Simulation summary

Ca$_{2}$IrCu$_{2}$ (space group #15)
functional: DFT-r2SCAN
plasma energy: 3.23 eV
r.m.s. Fermi speed: 4.40 ×10⁵ m/s
resistivity–mean free path product (ρλ): 22.2 ×10⁻¹⁶ Ω m²
lowest Drude plasma frequency: 2.86 eV
maximum plasma frequency: 3.81 eV
resistivity scaling figure of merit ρλ for the best axis: 16.6 ×10⁻¹⁶ Ω m²

La$_{2}$Ni$_{3}$AlSn$_{4}$ (space group #115)
functional: DFT-r2SCAN
shortest Ni–Sn bond length: 2.52 Å
shortest Al–Sn bond length: 2.69 Å
shortest La–Sn bond length: 3.35 Å

Ca$_{3}$RhCu (space group #59)
functional: DFT-r2SCAN
single-crystal elastic constant C44: 5.1 GPa
single-crystal elastic constant C55: 21.7 GPa
single-crystal elastic constant C66: 33.7 GPa

Ba$_{3}$ScU$_{2}$O$_{9}$ (space group #8)
functional: r²SCAN+U shifted to the HSE06 gap
n$_{∞}$: 2.08
optical dielectric constant: 4.33
refractive index at 589 nm: 2.24
Δn(λ → ∞): 0.036
birefringence Δn at 589 nm: 0.106
lowest photon energy with direct absorption coefficient α$_{dir}$ ≥ 1 μm⁻¹: 2.21 eV

PtSbTe (space group #31)
functional: r²SCAN+rVV10
abs. cross section per particle volume (small sphere in water, 400–700 nm): 11 μm²/μm³
abs. cross section per particle volume (small sphere in water, 700–1350 nm): 7.7 μm²/μm³

YSc$_{2}$RhPd$_{2}$Sn$_{3}$ (space group #38)
functional: DFT-r2SCAN
CIE L*: 77
CIELAB a*: -3
CIE b*: 5
C*$_{ab}$: 6

La$_{2}$AgAl$_{7}$ (space group #99)
functional: DFT-r2SCAN
CIE L*: 82
CIELAB a*: 1
CIE b*: 1
C*$_{ab}$: 2

MgWRh$_{6}$ (space group #123)
functional: DFT-r2SCAN
bulk elastic modulus: 242 GPa

Cu4(NH3)(CN2)2 (space group P63mc)
functional: r²SCAN shifted to the HSE06 gap
n$_{∞}$: 2.27
optical dielectric constant: 5.15
refractive index at 589 nm: 2.43
Δn(λ → ∞): 0.237
birefringence Δn at 589 nm: 0.203
reciprocal dispersive power: 9.3

Ta$_{2}$WMo$_{8}$ (space group #12)
functional: DFT-r2SCAN
CIE L*: 81
CIELAB a*: 1
CIE b*: 0.00
C*$_{ab}$: 1

CuInSe2 (space group I-42m)
functional: r²SCAN+rVV10
shortest Cu–Se bond length: 2.26 Å
shortest In–Se bond length: 2.63 Å

Mg2In9Ga (space group P4/mmm)
functional: DFT-r2SCAN
In 5s electron count per atom (filled states): 1.3
band center ε_5s − E$_{F}$ of occupied In states: -4.80 eV
In 5p electron count per atom (filled states): 2.0
band center ε_5p − E$_{F}$ of occupied In states: -3.54 eV
Ga 4s electron count per atom (filled states): 1.5
band center ε_4s − E$_{F}$ of occupied Ga states: -4.78 eV